Computed values

At the SCAN+rVV10 level, CaZn$_3$SSe$_3$ in P3m1 (remark: doubtful: the cell isn't fully relaxed) shows a cell volume per atom of 24.1 Å3/atom.